Calculations on LaHBr2 (P63/mmc) (at 300 K) with r2SCAN+rVV10 yield a cubic forces at classical thermal displacements percent of harmonic of 21, a four phonon percent of heat carrying phonons scattering of 10 and a tunnelling percent of conductivity of 1. Calculations on Mg<sub>5</sub>CdS<sub>6</sub> (C2/m, monoclinic) (at 600 K) with r²SCAN yield a cubic forces at classical thermal displacements percent of harmonic of 28 and a four phonon percent of heat carrying phonons scattering of 20. With r2SCAN+U, we obtain for double perovskite La<sub>2</sub>CoPtO<sub>6</sub> (at 600 K) a cubic forces at classical thermal displacements percent of harmonic of 24, a four phonon percent of heat carrying phonons scattering of 10 and a tunnelling percent of conductivity of 21. With r2SCAN+U, we obtain for MnAlIrO<sub>6</sub> (P-31c, trigonal) (at 600 K) a cubic forces at classical thermal displacements percent of harmonic of 19, a four phonon percent of heat carrying phonons scattering of 5 and a tunnelling percent of conductivity of 13. With r²SCAN, we obtain for Cd<sub>2</sub>GeAs<sub>4</sub> (Pnma, orthorhombic) (at 300 K) a cubic forces at classical thermal displacements percent of harmonic of 18, a four phonon percent of heat carrying phonons scattering of 12 and a tunnelling percent of conductivity of 4. With r2SCAN+rVV10, we obtain for Y4OsBr4 (C2/c) (at 600 K) a cubic forces at classical thermal displacements percent of harmonic of 21, a four phonon percent of heat carrying phonons scattering of 9 and a tunnelling percent of conductivity of 22. With r²SCAN, we obtain for YAg<sub>2</sub>ScO<sub>4</sub> (P-3m1, trigonal) (at 300 K) a cubic forces at classical thermal displacements percent of harmonic of 19, a four phonon percent of heat carrying phonons scattering of 20 and a tunnelling percent of conductivity of 3. Calculations on Ca<sub>3</sub>Mg<sub>2</sub>Cu<sub>2</sub>P<sub>4</sub> (P-3m1, trigonal) (at 300 K) with r²SCAN yield a cubic forces at classical thermal displacements percent of harmonic of 19, a four phonon percent of heat carrying phonons scattering of 6 and a tunnelling percent of conductivity of 4. Calculations on BaMn<sub>3</sub>(P<sub>2</sub>O<sub>7</sub>)<sub>2</sub> (P2<sub>1</sub>/c, monoclinic) (at 600 K) with r2SCAN+U yield a cubic forces at classical thermal displacements percent of harmonic of 19, a four phonon percent of heat carrying phonons scattering of 13 and a tunnelling percent of conductivity of 41. Calculations on NbV<sub>2</sub>O<sub>6</sub> (P1, triclinic) (at 600 K) with r2SCAN+U yield a cubic forces at classical thermal displacements percent of harmonic of 20, a four phonon percent of heat carrying phonons scattering of 7 and a tunnelling percent of conductivity of 14. Calculations on orthorhombic Li<sub>2</sub>NiO<sub>2</sub> (at 300 K) with r2SCAN+U yield a cubic forces at classical thermal displacements percent of harmonic of 17, a four phonon percent of heat carrying phonons scattering of 6 and a tunnelling percent of conductivity of 1. Calculations on In8As7P (F-43m) (at 300 K) with r2SCAN+rVV10 yield a cubic forces at classical thermal displacements percent of harmonic of 18 and a four phonon percent of heat carrying phonons scattering of 28. Calculations on La2ZnPdO6 (P21/c) (at 600 K) with r²SCAN yield a cubic forces at classical thermal displacements percent of harmonic of 23, a four phonon percent of heat carrying phonons scattering of 11 and a tunnelling percent of conductivity of 27. With r²SCAN, we obtain for matlockite-type strontium fluorochloride (at 600 K) a cubic forces at classical thermal displacements percent of harmonic of 26, a four phonon percent of heat carrying phonons scattering of 17 and a tunnelling percent of conductivity of 13. Calculations on SrCu<sub>2</sub>S<sub>2</sub> (Pnma, orthorhombic) (at 300 K) with r²SCAN yield a cubic forces at classical thermal displacements percent of harmonic of 25, a four phonon percent of heat carrying phonons scattering of 16 and a tunnelling percent of conductivity of 19. Calculations on Zn<sub>3</sub>WN<sub>4</sub> (I-42m, tetragonal) (at 600 K) with r²SCAN yield a cubic forces at classical thermal displacements percent of harmonic of 22, a four phonon percent of heat carrying phonons scattering of 18 and a tunnelling percent of conductivity of 1.